DFT results

| compound | symmetry | system | method | remark | result |
|---|---|---|---|---|---|
| LiSiH3O3 | Pna21 | - | PBEsol0 | - | theoretical smallest direct gap 7.205 eV |
| tetragonal La1 Na1 O6 Zr2 | No. 123 | - | r2SCAN meta-GGA | doubtful | hole mass (harmonic mean over directions) 1.692 m_e |
| monoclinic C2 Cr1 Mo1 S2 | No. 10 | - | DFT (PBEsol) | - | density 5.058 g/cm³; mean distance to the nearest neighbour 2.032 Å; lattice constant a 4.700 Å; lattice constant b 2.992 Å; lattice constant c 5.641 Å; β of the conventional cell 102.3 ° |
| TaVO5 | P2/m | - | DFT (PBEsol) | - | formation energy -2.45 eV per atom |
| monoclinic Cu5 In3 O4 | No. 12 | - | DFT (PBE) | - | volume 17.3 Å³ per atom |
| In4PAsSb2 | Pmm2 | - | PET-OMat-S (machine-learned potential) | without LO-TO splitting | highest zone-center phonon 265 cm⁻¹ |
| trigonal ordered HgS₀.₂₅Se₀.₅Te₀.₂₅ | No. 156 | using the Cd₄SSe₂Te cell parameters | DFT (PBEsol) | without LO-TO splitting | highest zone-center phonon 255 cm⁻¹ |
| Na2TaNbO6 | R3 | - | SevenNet-l3i5 (machine-learned potential) | - | bulk modulus 109 GPa |